{"compound": "Sc2AuGa3", "space_group": "P3m1, trigonal", "system": "neutral scandium-on-gold antisite (ScAu), 36-atom cell, μi = μi(pure element)", "method": "HSE06 hybrid DFT", "remark": "doubtful: it includes the strain energy of another functional's geometry", "energy of formation [eV]": 2.6}
{"compound": "Y3Rh2NiIn3(10-10)", "space_group": "P-62m, hexagonal", "system": "film thickness 19.3 Å", "method": "HISS", "DOS within ~0.2 eV of EF [states/eV per atom]": 0.472}
{"compound": "La2GeS5(100)", "space_group": "Pbam, orthorhombic", "system": "film thickness 3.9 Å", "method": "SevenNet-l3i5 (machine-learned potential)", "surface energy per unit area [J m-2]": 0.5}
{"compound": "HfPtSe3Te", "space_group": "Cm, monoclinic", "system": "atomically thin sheet, 1L nanosheet", "method": "r²SCAN+D3(BJ)", "ΔEf [eV per atom]": -0.7}
{"compound": "Lu2TaNbO8", "space_group": "P2, monoclinic", "system": "neutral lutetium monovacancy (VLu) (site 2 of 2), periodic cell with 24 atoms", "method": "r²SCAN+D3(BJ)", "net μ_spin per cell [μB]": 3, "largest single-site spin moment (m_max) [μB]": 0.566}
{"compound": "In4Sn4Bi3Sb", "space_group": "P-43m, cubic", "method": "GGA-PBEsol", "remark": "doubtful", "DOS within ~0.4 eV of EF [states/eV per atom]": 0.313}
{"compound": "Pb7Se4Te3", "space_group": "Immm, orthorhombic", "system": "neutral tellurium monovacancy (VTe) (site 1 of 2), 28-atom cell, μi = μi(pure element)", "method": "HSE06 hybrid DFT", "remark": "doubtful: it includes the strain energy of another functional's geometry", "energy of formation [eV]": 2.2}
{"compound": "Rb3AuSn4", "space_group": "Pmmn, orthorhombic", "method": "HSE06 hybrid DFT", "calculated energy band gap [eV]": 1.0}
{"compound": "YZrSe3(010)", "space_group": "P21/m, monoclinic", "system": "film thickness 3.8 Å", "method": "HSE06 hybrid DFT", "remark": "doubtful: it includes the strain energy of another functional's geometry", "surface energy per unit area [J m-2]": 0.4}
{"compound": "InSnSb", "space_group": "P63mc, hexagonal", "method": "GGA-PBEsol", "DOS within ~0.4 eV of EF [states/eV per atom]": 0.416}
{"compound": "CdSiPAs", "space_group": "Cc, monoclinic", "system": "thallium-for-cadmium substitution (TlCd), substituted fraction x = 1/8", "method": "r2SCAN meta-GGA", "a-axis length [Å]": 8.269, "lattice constant b [Å]": 8.297, "cell length c [Å]": 6.683, "⟨d⟩ from the doped site to its 4 NNs [Å]": 2.731, "change in average atomic volume [%]": 1.143}
{"compound": "Cu3NiAl6", "space_group": "Amm2", "method": "r2SCAN meta-GGA", "cell volume per atom [A^3/atom]": 13}